Simulation summary

Crystal	Space group	Theory	Average volume per atom [A^3/atom]
Pb6STe5	C2/m, monoclinic	PET-OMat-S (machine-learned potential)	34.0